Simulation summary

| Compound | Symmetry | Case | Theory | Remark | Result | measured |
|---|---|---|---|---|---|---|
| Ta7V3O20 | Cmmm | - | DFT-r2SCAN | - | shear modulus G 97 GPa; Young's modulus E 252 GPa | - |
| Na4PtOS2 | Pbam | - | DFT-r2SCAN | - | shear modulus G 24 GPa; Young's modulus E 60 GPa | - |
| NdFe2Si2 | I4/mmm | - | DFT-r2SCAN | - | shear modulus G 70 GPa; Young's modulus E 176 GPa | - |
| ThSiS4 | I41/amd | - | DFT-r2SCAN | - | formation enthalpy -1.49 eV atom⁻¹ | - |
| BaNiO2 | Cmcm | carriers: electrons | DFT-HSE06 | - | HSE06 electron effective mass along the lightest direction 0.50 m_e; HSE06 electron effective mass along the heaviest direction 1.75 m_e; assured electron DOS mass mde calculated with the HSE06 hybrid functional 1.25 m_e; HSE06 Fermi surface complexity factor for electrons 2.2; assured HSE06 conduction-band complexity factor 2.2; minimum vertical separation between the two lowest conduction bands near the CBM (HSE06) 0.26 eV | - |
| WMo2Al8 | C2/m | - | DFT-r2SCAN | - | bulk modulus 157 GPa | - |
| Ag3HfF7 | Cm | - | r2SCAN+rVV10 | - | net magnetization 0.00 μ_B/atom | - |
| stishovite (SiO2) | P42/mnm | - | DFT-r2SCAN | - | formation enthalpy -2.88 eV atom⁻¹ | formation enthalpy = -874.4 kJ/mol (stishovite, 298 K) |
| Bi4GeTe4 | P-3m1 | (0001) surface plane | r2SCAN+D4 | - | WF 3.96 eV | - |
| K3Sc3PoSe5 | P21/m | - | DFT-r2SCAN | - | net magnetization 0.00 μ_B/atom | - |
| AcF3 | P63/mmc | (10-11) surface plane | DFT-r2SCAN | - | surface energy per unit area 0.70 J m⁻² | - |
| Ni2Te | P4/nmm | (103) surface plane, no spin | DFT-r2SCAN | perhaps lowered by a distortion | surface energy per unit area 0.37 J m⁻² | - |
| Ti2CO | I41/amd | (100) surface plane | DFT-r2SCAN | - | molecular NH3 adsorption energy (DFT, r2SCAN) -0.86 eV | - |
| LiCa2IBr2ClF | P-1 | - | DFT-HSE06 | - | theoretical Eg 5.81 eV | - |
| RbLi2Bi2SbSe3S3 | C2/m | (001) surface plane | HSE06, as a correction to r2SCAN+rVV10 | - | ionisation energy (IE) of the most stable crystal face calculated with HSE06 2.32 eV; E_vac − EC (HSE06) 0.56 eV | - |
| Sr4Ni3O10 | P21/c | - | DFT-r2SCAN | - | shear modulus G 57 GPa; Young's modulus E 148 GPa | - |
| TaMoO4 | I41md | - | DFT-r2SCAN | - | maximum local moment m_max 1.53 μ_B; magnetization 0.00 T; ferromagnetic stabilization energy relative to the lowest competing magnetic order -46 meV per magnetic atom | - |
| TlYSe2 | Fd-3m | - | HSE06+D3 | - | theoretical Eg 1.55 eV | - |
| Na3LiCd4Al4P8 | P1 | neutral V_Cd center, Cd-rich | DFT-r2SCAN | - | energy of formation 2.05 eV | - |
| CsWO3F | P-1 | Ba_Cs center | the study of a defect in HSE06 (on r2SCAN's structures) | - | dopant donor level below the CBM (HSE06) 1.17 eV; acceptor transition level of the defect above the valence band maximum (HSE06) 4.53 eV; HSE06-calculated depth ΔE of the deepest defect level from the closer of Ec and Ev 1.17 eV | - |
| LaY6MoSi8O28 | P1 | (101) surface plane | DFT-r2SCAN | - | surface energy per unit area 1.11 J m⁻² | - |
| BiIn4Te3 | R-3m | - | r2SCAN+rVV10 | - | theoretical Eg 0.00 eV | - |
| LiMnPO4 | Cmcm | - | r2SCAN+U | - | net magnetization 0.00 μ_B/atom | - |
| Pt2In3 | P-3m1 | (01-13) surface plane | DFT-r2SCAN | - | surface energy per unit area 0.88 J m⁻² | - |
| Sc3CuZn2N | Fd-3m | - | DFT-r2SCAN | - | shear modulus G 67 GPa; Young's modulus E 168 GPa | - |
| W28Mo3N48 | P31m | - | DFT-r2SCAN | the magnetic order is undecided | net magnetization 0.02 μ_B/atom | - |
| Co4Mn9O26 | P321 | - | r2SCAN+U+rVV10 | - | theoretical Eg 1.56 eV | - |
| Rb2NaLiSr4I12 | C2/m | - | r2SCAN+rVV10 | - | mean atomic volume 46.0 A^3/atom | - |
| SrLaInS4 | Pmc21 | - | r2SCAN+rVV10 | - | formation enthalpy -1.89 eV atom⁻¹ | - |
| ScV2O4 | P31 | - | DFT-r2SCAN | - | volumetric mass density 4.57 g/cc; formation energy ΔEcp relative to the most competing phases 82 meV per atom; E_coh per atom 6.43 eV atom⁻¹ | - |
| Ba4Nb2O9 | P2/c | - | MS2 | - | net magnetization 0.00 μ_B/atom | - |
| LaRhSe3 | Pnma | - | DFT-r2SCAN | - | volumetric mass density 7.13 g/cc; formation energy ΔEcp relative to the most competing phases 4 meV per atom; E_coh per atom 4.82 eV atom⁻¹ | - |